| Formula | Space group | System | Method | Remark | Result |
|---|---|---|---|---|---|
| p(2×2) asymmetric-dimer structure of clean Ge(100) | - | SiCl4 adsorbed, 1.28 nm² slab cell, gas phase at 10 Pa | transition-state theory on optB88-vdW//r2SCAN+rVV10 | not checked against measurements | log₁₀ of the equilibrium fractional surface coverage of the undissociated molecule at 250 °C, reactions excluded -7.4 |
| Mo | Im-3m | Bi on Mo's site at the coherent twin boundary on (112) | r²SCAN | not checked against measurements | ΔE_seg (site adjacent to the fault plane, nearest position, negative = segregation favored) -0.415 eV |
| cubic Ir | No. 225 | 1/2⟨110⟩ edge dislocation with an B interstitial, b = 1/2⟨110⟩, line direction ⟨112⟩, slip plane (111), defect spacing of 9.4 Å along the line | r2SCAN on PBEsol geometries | this method missed its lab check in other metals | defect–dislocation binding energy, positive for attraction 1.77 eV |
| Be/O co-substituted wurtzite GaN (4.17% of cation sites Be, 4.17% of anion sites O) | - | stress-free, Ga46Be2N46O2 SQS supercell, one configuration, monodomain | r²SCAN | not checked against measurements | elastic tensor component C11 341 GPa; elastic tensor component C12 121 GPa; elastic tensor component C13 90 GPa; elastic tensor component C33 394 GPa; elastic tensor component C44 95 GPa |
| wurtzite CdS | No. 186 | Mo_{Cd} center | r2SCAN+rVV10 | - | molybdenum Bader net charge at a total defect charge of +2 1.53 e; molybdenum Bader net charge at a total defect charge of +1 1.39 e |
| amorphous In-Ga-Zn oxide (In:Ga:Zn = 3:2:1) | - | Ga atom (bonded to 4 O at 1.82 to 1.90 Å), defect-free, quenched sample 1 | r2SCAN with semicore states | such values missed their lab check; a learned potential made the glass | ⁷¹Ga quadrupolar coupling constant C_Q -17.9 MHz |
| cubic W | No. 229 | isolated 0.67 nm thick (110) slab, slab of 3 atomic layers, ordered O adlayer (7 atoms/nm²) on the top surface, 300 K, transport along [1-1-1] | PBEsol + non-self-consistent spin-orbit coupling on rescaled r2SCAN geometries | not checked against measurements | G_ball/W 7.63 G₀/nm; area-normalized ballistic conductance 0.883 ×10¹⁵ S/m²; (G_bal/A)/(G_bal/A)_bulk 1.02; conductivity ratio σ/σ_bulk assuming equal, constant relaxation times 0.589; ballistic conductance ratio G/G_clean (same crystallographic direction) 0.646 |
| Cl-covered Cu(110) at a coverage of 2.8 Cl atoms/nm², starting from the clean surface | - | reaction Cl(g) → Cl(surface), in-plane supercell area: 0.72 nm2 | RPBE//r2SCAN+rVV10 | r2SCAN+rVV10 missed its lab check | avg. reaction energy, zero to current coverage -3.13 eV |